Calculated properties

Nb5Se2Te2 (space group I4/m), random alloy by r2SCAN -> mean separation between nearest-neighbor niobium and selenium atoms 2.71 Å, mean separation between nearest-neighbor niobium and tellurium atoms 2.85 Å
GaLaNi (001) surface (space group P21/c), LaGa-terminated, with Ni beneath by r2SCAN -> work function Φ 3.23 eV
Bi2Cu2O2STe (100) surface (space group P4mm), BiCuOTe-terminated, with BiCuOS beneath and, on the other side, BiCuOS-terminated, with BiCuOTe beneath by r2SCAN -> average surface energy of the two slab faces 0.46 J m⁻², mean tensile surface stress τ (in-plane average) -0.1 N/m
Lu3O6Sc (space group R-3) by r2SCAN -> ΔE_f -3.86 eV per atom